When tin replacing aluminum (Sn_Al) in ordered Ga₀.₈₇₅Al₀.₁₂₅As (space group F4̄3m) (an ordered alloy) is calculated with DD-RSH-CAM (remark: this method missed its lab check), the highest stable charge q is 1 e and the lower limit of the stable charge states is 0.00 e.